formula; space group; system; method; remark; result
CaPtN; P42/mmc; -; DFT-HSE06; -; atomic volume 16.9 Å³ per atom
beta-Cu2HgI4; I-42m; -1.5% uniaxial strain along [001]; GFN1-xTB (tight binding); without LO-TO splitting; highest optical phonon frequency at Γ 181 cm⁻¹